Calculated properties

monoclinic InGa<sub>4</sub>Al<sub>2</sub>Sb<sub>7</sub> (Cm), neutral vacancy on the Sb sublattice (V<sub>Sb</sub>) (site 7 of 7), 42-atom simulation cell
functional: GGA-PBEsol
average outward relaxation of the first-neighbor shell around the defect: -0.495 angstrom
maximum host-atom displacement Δr<sub>max</sub>: 0.888 angstrom

tetragonal ZrO<sub>2</sub>, (100) surface plane, film thickness 7.2 Å
functional: BLYP
ionization potential (IP): 5.9 eV

tetragonal BaTeS<sub>2</sub> (P-42<sub>1</sub>m)
functional: MACE-MPA-0+D3(BJ) (machine-learned potential)
volume per atom: 27 Å^3/atom

Cu2Sb-type MnAlGe (P4/nmm), (001) surface plane, film thickness 5.8 Å
functional: GGA-PBEsol
magnetic moment per atom: 0.8 Bohr magnetons per atom

rhombohedral ScAlO<sub>3</sub> (R3c), Pb-for-Al substitution (Pb<sub>Al</sub>), dopant: Pb, 12.5%
functional: GGA-PBE
lattice parameter a: 5.192 angstrom
c-axis length: 13.77 angstrom
⟨d⟩ from the doped site to its 6 NNs: 2.299 angstrom
volume change per atom: 6.658 %

tetragonal SrC<sub>2</sub>, (110) surface plane, film thickness 11.6 Å
functional: GGA-PBEsol
ionization potential (IP): 4.6 eV

W<sub>2</sub>Mo<sub>3</sub>, (100)-oriented slab, slab thickness ca. 13 Å, Miller indices {211} in the underlying cubic lattice, Co substitution at the outermost Mo positions
functional: GGA-PBEsol
work function: 5.0 eV

AgAlTe2 (I-42d), (110) surface, 8.8 Å film
functional: PBEsol+D3(BJ)
electron affinity (EA): 3.8 eV

hexagonal Cu<sub>2</sub>Bi<sub>2</sub>Al<sub>2</sub>S<sub>3</sub>Cl<sub>8</sub> (P6<sub>3</sub>/m), 2D form, 2-layer-thick film
functional: HSE
electron affinity (EA): 4.7 eV

ZrTi2N3 (Immm), (010) surface, 8.8 Å film
functional: r²SCAN
Fermi-level density of states: 0.428 states/eV per atom

InGaZnO4 (R3m)
functional: B3LYP
calculated largest E<sub>g</sub> near the Fermi energy: 3.308 eV
calculated E<sub>LUMO</sub> − E<sub>HOMO</sub>: 3.308 eV
measured: InGaZnO4 (R-3m): band gap 3.5 eV (single crystal)

HfSTe, sheet
functional: PET-MAD-S 1.6 (machine-learned potential)
highest Γ-point phonon frequency of the simulation cell: 284.7 cm⁻¹

hexagonal ReFe<sub>3</sub> (P6<sub>3</sub>/mmc), Cr-for-Re substitution (Cr<sub>Re</sub>), on 1 of 6 sublattice sites
functional: GGA-PBE
remark: doubtful
net spin magnetisation per cell: 2.405 μ_B

orthorhombic NbMoSe<sub>4</sub> (Pmmn)
functional: PBE+D3(BJ)
lattice parameter a: 3.351 angstrom
lattice constant b: 12.51 angstrom
c-axis length: 5.808 angstrom
volumetric mass density: 6.886 g cm⁻³
mean nearest-neighbour (NN) spacing: 2.546 angstrom
average interlayer distance d: 6.253 angstrom

cubic AlCl3 (Pm-3m, no. 221)
functional: GGA-PBEsol
remark: doubtful
hole effective mass m<sub>h</sub>* harmonically averaged over directions: 1.029 m_0

CuInSnGeO6 (R3)
functional: r²SCAN
enthalpy of formation: -1.5 eV atom⁻¹

Si5CGe4 (R3m), Bi substituting for Si (site 2 of 5), 1 in 15
functional: GGA-PBE
electronic density of states near the Fermi level (within about 0.4 eV): 0.128 states/eV per atom

orthorhombic TaNbCN (Pmm2), O-for-N substitution (O<sub>N</sub>), dopant: O, 12.5%
functional: GGA-PBE
electronic density of states near the Fermi level (within about 0.4 eV): 0.492 states/eV per atom

rhombohedral In<sub>4</sub>AlP<sub>2</sub>As<sub>3</sub> (R3m), (11-20) surface plane, film thickness 8.5 Å
functional: r²SCAN
remark: doubtful: it includes the strain energy of another functional's geometry
surface energy per unit area: 0.6 J/m^2

hexagonal TiMoSe<sub>4</sub> (P-6m2), Ta-for-Mo substitution (Ta<sub>Mo</sub>), on 1 of 4 sublattice sites
functional: r2SCAN+D3(BJ)
electronic density of states near the Fermi level (within about 0.4 eV): 0.383 states/eV per atom

LiGaSSe (Pmn21), (100) surface, 9.7 Å film
functional: PET-OMat-S (machine-learned potential)
surface energy per unit area: 0.2 J/m^2

Sr2ScVO6 (I4/m), (100) surface, 8.3 Å film
functional: LDA
remark: doubtful: it includes the strain energy of another functional's geometry
surface energy per unit area: 1.3 J/m^2

tetragonal SrPbHfTiO<sub>6</sub> (I-4)
functional: HSE
remark: doubtful: it includes the strain energy of another functional's geometry
mixing energy relative to Sr<sub>2</sub>HfTiO<sub>6</sub> and Pb<sub>2</sub>HfTiO<sub>6</sub> in the I4/m structure: -0.656 meV per atom

trigonal In<sub>2</sub>GaTe<sub>2</sub>Se (P3m1)
functional: GGA-PBEsol
remark: without LO-TO splitting
highest Γ-point phonon frequency: 128 cm⁻¹